Computed values

RhNi5In3Sn3 in Pmm2, Ga substituting for Sn (next to 3 In, 4 Ni and 2 Rh), 1 in 6 | r2SCAN+rVV10 | N(E) within ~0.4 eV of E$_F$ 0.449 states/eV per atom
Hf$_3$Pd$_4$ in R$\bar{3}$, #148, substitutional Nb on the Hf site, substituted fraction x = 1/12 | HSE06 hybrid DFT | N(E) within ~0.4 eV of E$_F$ 0.458 states/eV per atom
AlB2-type B$_2$Zr in P6/mmm, #191, substitutional Sb on the Zr site, substituted fraction x = 1/8 | r2SCAN+SOC | N(E) within ~0.4 eV of E$_F$ 0.162 states/eV per atom
In$_2$LaSn in P4/mmm, #123, substitutional Ba on the La site, substituted fraction x = 1/8 | HSE06 hybrid DFT | N(E) within ~0.4 eV of E$_F$ 0.428 states/eV per atom